First-principles data

compound, case, method, remark, energy of the transition state relative to the gas-phase reactant [eV]
MoOCl4(a) → MoOCl3(a) + Cl(a) on the Mo(110) surface with a preadsorbed silicon density of 10.7 atoms/nm², cell cross-section 1.12 nm^2, rev-vdW-DF2, this method missed its lab check on clean surfaces' barriers, -2.29